Simulation summary

rhombohedral AlYB$_2$O$_6$ in R-3, No. 148 was studied in DFT-HSE06, where its m$_e$* equals 1.39 m0.
Within optB88-vdW, CdI2-type NiO$_2$ (+0.8% [1-100] uniaxial strain) (remark: doubtful: it relaxed to a cell whose proportions differ from the given one's by over 8%) is found to have a m$_e$* of 0.77 m0.
thortveitite-type Mg$_2$As$_2$O$_7$ in C2/m, No. 12 (+2% [010] uniaxial strain) was studied in r2SCAN+rVV10, where its m$_e$* equals 0.41 m0.
Li2UO4 in I4/mmm was studied in DFT-HSE06 (remark: doubtful), where its m$_e$* equals 2.41 m0.
Within BEEF-vdW, rhombohedral Cd$_3$MgSe$_4$ (cadmium magnesium selenide) in R3m, No. 160 is found to have a m$_e$* of 0.09 m0.
C12H30I4N2 in C2/m (at 6 GPa) was studied in DFT-HSE06, where its m$_e$* equals 1.28 m0.
orthorhombic Al$_2$In$_3$B$_3$P$_8$ in P222, No. 16 was studied in MS-B86bl, where its m$_e$* equals 0.29 m0.
Within DFT-PBEsol, B2PAs in R3m (+2.4% biaxial strain in the (10-10) plane) is found to have a m$_e$* of 0.30 m0.
C18H8B2N4O4 in P-1 (at 1 GPa) was studied in EV93 (remark: doubtful), where its m$_e$* equals 2.57 m0.
triclinic Zn$_6$S$_2$Te$_3$Se in P1, No. 1 (pressure: 2 GPa) was studied in DFT-PBEsol, where its m$_e$* equals 0.12 m0.
trigonal CsRbPdC$_2$ (cesium rubidium palladium carbide) in P3m1, No. 156 was studied in DFT-r2SCAN, where its m$_e$* equals 0.54 m0.
monoclinic Ge$_7$Si$_5$ in Pm, No. 6 was studied in DFT-r2SCAN (remark: doubtful), where its m$_e$* equals 0.26 m0.
Au2GaAsSe4 in I-4 was studied in DFT-PBEsol (remark: doubtful: the gap is so narrow that the bands may be inverted), where its m$_e$* equals 0.22 m0.
AuAlS2 in P42/m was studied in DFT-PBEsol (remark: doubtful: it relaxed to a cell whose proportions differ from the given one's by over 8%), where its m$_e$* equals 0.50 m0.
monoclinic BaKBiTe$_3$ (barium potassium bismuth telluride) in P2$_1$/m, No. 11 (at the lattice parameters of BaAgBiTe$_3$) was studied in DFT-PBEsol, where its m$_e$* equals 0.11 m0.
Within DFT-r2SCAN, tetragonal Al$_2$In$_2$CaSrTe$_8$ in P422, No. 89 is found to have a m$_e$* of 0.23 m0.